Calculated properties

- the aqueous cleavage of the Si-N bond of SiF3-NHSi(NH2)3 (a cluster model of silicon nitride) by acid hydrolysis with H3O⁺, 3 further explicit waters, etchant at 1 mol/L, associative path: ωB97M-V/SMD//B3LYP-D4 (remark: this method missed its lab check; the change with temperature is unreliable; ωB97M-V's Si-N barriers are far below those from measured etch rates) Gibbs energy barrier at 80 °C (largest rise from the reactants or any minimum reached first) 34.7 kJ/mol, log10 of the Eyring rate per bond in s⁻¹ (80 °C, 1 mol/L of etchant) 7.7, Gibbs energy barrier at 160 °C (largest rise from the reactants or any minimum reached first) 36.2 kJ/mol, log10 of the Eyring rate per bond in s⁻¹ (160 °C, 1 mol/L of etchant) 8.6
- aqueous-phase scission of the titanium–oxygen bond in Ti(OH)2F-OTi(OH)3 (a molecular model for TiO2) by the F⁻ ion, pathway other than the lowest located, new ligand first coordinates at the metal center, 3 additional waters treated explicitly, 1 molar etchant: ωB97M-V/SMD//B3LYP-D4 (remark: this method missed its lab check; the metal has fewer neighbors than in many solids, so may react far more easily than its film; the metal may hold too few waters; ωB97M-V's barriers on metals are below measured ones; forms with a further bridge, which can be much lower, were left out) Gibbs energy barrier at 25 °C (largest rise from the reactants or any minimum reached first) 47.7 kJ/mol
- a-Ga2O3, Ga atom (bonded to 4 O; to 5 O without the defect; 2.36 Å from the defect) at an O vacancy (charge +2; the missing O was bonded to 3 Ga; nearest metals Ga at 2.4 Å, Ga at 2.7 Å, Ga at 2.8 Å, Ga at 3.0 Å and Ga at 3.0 Å): DFT-r2SCAN (remark: not checked against measurements; a learned potential made the glass; without the cell's charged background, about 0.2 eV higher per unit of positive charge; with the core hole its sign may differ) initial-state Ga 1s binding-energy shift (relative to its element's mean in the defect-free film) 0.01 eV, initial-state Ga 1s binding-energy shift (relative to the same atom without the defect) 0.12 eV
- hydroxylated monoclinic HfO2(-111), with 2.3 terminal OH and 2.3 bridging OH per nm², N atom (in C8H21HfN2O; bonded to 2 C and Hf, and to Hf of the surface) of the adsorbed product of the step O-Hf(NEt2)3* + H2O → O-Hf(NEt2)2(OH)* + HNEt2 (earlier: Hf(NEt2)4 binds at O-H and loses NEt2 as HNEt2), coverage 0.76 per nm²: HSE06 ΔSCF on r2SCAN+rVV10 geometries (remark: not checked against measurements; the product may have lower forms) core-level N 1s binding-energy shift (relative to N bonded to 2 C and Hf in gaseous Hf(NEt2)4) 0.52 eV
- a-In–Ga–Zn–O with cation ratio In:Ga:Zn = 4:1:1, In atom (bonded to 6 O; 3.60 Å from the defect) at an O vacancy (charge +2; the missing O was bonded to 4 In; nearest metals In at 2.2 Å, In at 2.5 Å, In at 2.5 Å, In at 2.6 Å and In at 3.1 Å): DFT-r2SCAN (remark: not checked against measurements; a learned potential made the glass; without the cell's charged background, about 0.2 eV higher per unit of positive charge; with the core hole its sign may differ) initial-state In 1s binding-energy shift (relative to its element's mean in the defect-free film) 0.31 eV, initial-state In 1s binding-energy shift (relative to the same atom without the defect) 0.25 eV
- SiO2(101) (α-cristobalite, single SiOH: 4.9 nm⁻²), In atom (bonded to 3 I, and to O of the surface) of intact adsorbed InI3, at a coverage of 0.61/nm²: PBEsol ΔSCF on r2SCAN+rVV10 geometries (remark: its lab check passed, but had no case like this; its calibration, in a metal, may not carry over) core-level In 3d5/2 binding energy (from the vacuum level of the adsorbate-free surface, calibrated to one measured line) 451.21 eV
- a-In–Ga–Zn–O with cation ratio In:Ga:Zn = 5:1:6, O vacancy holding one H (charge 0; as H on metal; the missing O was bonded to 1 In, 1 Ga and 1 Zn; nearest metals Zn at 1.7 Å, Ga at 1.8 Å, In at 2.3 Å, Zn at 3.4 Å and Zn at 3.5 Å): HSE06 on r2SCAN geometries (remark: not checked against measurements; a learned potential made the glass; it may ionize in a larger cell; this form is never the stable one in HSE06) standard deviation of the whole ESR pattern from In, Ga and H hyperfine splittings 74.0 mT, standard deviation of the whole ESR pattern from In, Ga and H hyperfine splittings (without the nucleus that adds most) 11.4 mT, participation ratio of the spin (as a share of a cell of about 160 atoms) 0.038
- a-InGaO (In:Ga = 1:5), Ga atom (bonded to 4 O; 2.69 Å from the defect) at interstitial H (charge -1; as H on metal; nearest metals In at 1.8 Å, Ga at 2.5 Å, Ga at 2.7 Å, Ga at 2.9 Å and Ga at 3.0 Å): HSE06 on r2SCAN geometries (remark: such values missed their lab check; a learned potential made the glass; usually not the lowest form at this charge) quadrupole coupling C_Q of ⁷¹Ga -10.5 MHz
- amorphous In2O3, O atom (of a hydroxyl; neighbours In at 2.14 Å (which has 5 O), In at 2.28 Å (5 O), In at 2.34 Å (6 O); H at 1.027 Å; 1.03 Å from the defect) at interstitial H (charge +1; as a hydroxyl; nearest metals In at 2.6 Å, In at 2.7 Å, In at 2.7 Å, In at 2.9 Å and In at 2.9 Å): LAK with a full core hole on r2SCAN geometries (remark: such values missed their lab check; a learned potential made the glass) shift of the onset of the O K-edge absorption (relative to the same atom without the defect) 1.76 eV, shift of the centroid of the O K-edge absorption (relative to the same atom without the defect) 1.01 eV
- TS3 for H2O-mediated Si-Ge bond rupture in SiF3-Ge(SiH3)3, a cluster representing SiGe, in aqueous solution, 3 further explicit waters, in pure water, associative path; at this point: H transfer: ωB97M-V/SMD//B3LYP-D4 intrinsic atomic orbital charge on the central Si 2.13 e, intrinsic atomic orbital charge on the leaving Ge -0.48 e
- H2O adsorbed on Mo(110) precovered with 2.3 acac per nm², 1.75 nm² cell, acac: acetylacetonate: RPBE//rev-vdW-DF2 (remark: the same calculation in rev-vdW-DF2 missed its lab check on clean surfaces; the layer has a lower arrangement that the search missed; the clean surface's cell may differ in width) change in adsorption energy from the clean surface (positive if weaker) 0.00 eV
- wurtzite GaN, cadmium–phosphorus defect pair (Cd(Ga)–P(N)), ground-state configuration in each charge state: DD-r2SCAN (remark: the pair may not be bound; its two charges lie on unlike sites or axes; not checked against measurements) transition level above valence band (0/-1) 1.58 eV, pressure coefficient of the transition level's height above the valence band (0/-1) 8 meV/GPa, pressure coefficient of the transition level's depth below the conduction band (0/-1) 30 meV/GPa
- a-GaZnO (Ga:Zn = 1:2), O atom (bonded to 1 Ga and 3 Zn; 3.87 Å from the defect) at an O vacancy (charge +2; the missing O was bonded to 1 Ga and 2 Zn; nearest metals Zn at 2.3 Å, Zn at 2.6 Å, Ga at 2.9 Å, Zn at 3.1 Å and Zn at 3.1 Å): HSE06 on r2SCAN geometries (remark: such values missed their lab check; a learned potential made the glass; the sign means little, as η is near 1) quadrupole coupling C_Q of ¹⁷O 3.34 MHz
- AlF3/α-AlF3(01-12) with one AlF3 unit added, ligand transfer F* + HI → I* + HF, which hands I to the added Al atom (originally bonded to 5 F), surface unit cell of 1.92 nm²: transition-state theory on r2SCAN+rVV10 (remark: this method missed its lab check on barriers; the barrier may be largely the molecule's release from another site) log10 of the rate of crossing the barrier in s⁻¹ (from the gas at 1 Torr, per free site, 150 °C) -6.4, log10 of the rate of crossing the barrier in s⁻¹ (from the gas at 1 Torr, per free site, 250 °C) -4.7, log10 of the rate of crossing the barrier in s⁻¹ (from the gas at 1 Torr, per free site, 350 °C) -3.6, log10 of the rate constant of crossing the barrier in s⁻¹ (from the adsorbed state, 150 °C) -5.4, log10 of the rate constant of crossing the barrier in s⁻¹ (from the adsorbed state, 250 °C) -2.0, log10 of the rate constant of crossing the barrier in s⁻¹ (from the adsorbed state, 350 °C) 0.3
- V_O–N complex near the a-SiO2/a-InGaZnO4 interface, 2.2 Å into the a-InGaZnO4 from interface 1: DFT-HSE06 (remark: one site in one model; the passivant doesn't stay bonded at the defect) net spin moment (charge state +5) 0.00 μB, length of the N atom's shortest bond, to O (charge state +5) 1.166 Å, intrinsic atomic orbital (IAO) charge of the N atom (charge state +5) 0.36 e
- gaseous GeCl2Br2, name: dibromodichlorogermane: binary-encounter-Bethe (BEB) theory on Hartree-Fock orbitals with an ωB97M-V threshold (remark: this method missed its lab check) peak total electron-impact ionization cross section 15.9 Å²
- Y3Al5O12 garnet, substitutional iron on the aluminum site (Fe(Al)), Wyckoff position 24d, coordinated by 4 O at an average distance of 1.77 Å: DD-RSH-CAM (remark: a further charge may be stable; this method missed its lab check) lowest stable charge -1 e
- a-In–Ga–Zn–O with cation ratio In:Ga:Zn = 1:4:1, In atom (bonded to 6 O; 3.01 Å from the defect) at interstitial H (charge -1; as a hydroxyl; nearest metals Ga at 2.5 Å, Zn at 2.7 Å, In at 2.7 Å, Ga at 3.0 Å and In at 3.0 Å): LAK on r2SCAN geometries (remark: such values missed their lab check, which had only other elements; a learned potential made the glass; it may ionize in a larger cell; metals trap two of the electrons, and in HSE06 such forms are almost never as stable as charge +1; includes a lasting rearrangement of the glass) quadrupole coupling C_Q of ¹¹⁵In 241 MHz
- Cl GB diffusion in fcc Cu (along the Σ3(112)[1-10] STGB): RPBE (remark: the same calculation in r2SCAN missed its lab check; may depend on the cell's width) activation energy including any defect formation (along [1-10]) 0.87 eV, activation energy in the easiest direction minus the bulk's -0.37 eV, activation energy in the easiest direction minus the bulk's, plus the segregation energy -0.90 eV
- monoclinic ZrO2 [P21/c], Cl on O's site next to N on O's site, charge +1, spin 1/2, on the O site with 3 Zr at a mean 2.09 Å and the O site with 3 Zr at a mean 2.09 Å, about C1 symmetry, nucleus: O with 4 Zr at 2.19 to 2.31 Å, 2.89 Å from the atom with the most spin: DD-PBE0 on HSE06 geometries (remark: this charge is never the stable one) isotropic ¹⁷O hyperfine coupling a -6.60 MHz, axial ¹⁷O hyperfine coupling b (A∥ = a + 2b) -2.90 MHz, quadrupole coupling eQVzz/h of ¹⁷O 0.79 MHz, net spin on the atom (in its Voronoi cell) 0.017 electrons
- gaseous MoO2(Me-amd), name: (N,N'-dimethylacetamidinato)dioxomolybdenum: G0W0@ωB97X-D3(BJ)//ωB97X-D3(BJ) (remark: not checked against measurements) binding energy of occupied level 19 (counted from the highest, with levels of like energy grouped) 18.3 eV, binding energy of occupied level 20 (counted from the highest, with levels of like energy grouped) 22.1 eV, binding energy of occupied level 21 (counted from the highest, with levels of like energy grouped) 23.9 eV, binding energy of occupied level 22 (counted from the highest, with levels of like energy grouped) 24.7 eV, binding energy of occupied level 23 (counted from the highest, with levels of like energy grouped) 26.3 eV, binding energy of occupied level 24 (counted from the highest, with levels of like energy grouped) 27.0 eV
- cassiterite (SnO2), substitutional cadmium on the tin site (Cd(Sn)), charge +1, spin 3/2, about C1 symmetry, nucleus: Sn with 6 O at 1.99 to 2.11 Å, 2.11 Å from the atom with the most spin: DFT-HSE06 (remark: the isotropic part lacks core polarization) isotropic ¹¹⁹Sn hyperfine coupling a 51.5 MHz, axial ¹¹⁹Sn hyperfine coupling b (A∥ = a + 2b) 1.68 MHz
- a-GaZnO (Ga:Zn = 1:5), Ga atom (bonded to 4 O; 2.92 Å from the defect) at interstitial H (charge +1; as a hydroxyl; nearest metals Zn at 2.3 Å, Zn at 2.3 Å, Zn at 2.4 Å, Zn at 2.6 Å and Zn at 2.9 Å): DFT-r2SCAN (remark: such values missed their lab check; a learned potential made the glass) quadrupole coupling C_Q of ⁷¹Ga 15.4 MHz, field-gradient asymmetry η 0.16
- Nb1 P1 [I41md, No. 109], isolated 0.67 nm thick (100) slab, 4 atomic layers thick, top surface covered by an ordered chlorine overlayer at 2.6 atoms nm⁻², T = 300 K, current ∥ [001]: DFT-r2SCAN (remark: not checked against measurements) ballistic conductance per width (Fermi level shifted by -0.2 eV) 1.21 G₀/nm, ballistic conductance per width (Fermi level shifted by -0.1 eV) 1.79 G₀/nm, ballistic conductance per width (Fermi level shifted by +0.1 eV) 1.78 G₀/nm, ballistic conductance per width (Fermi level shifted by +0.2 eV) 1.53 G₀/nm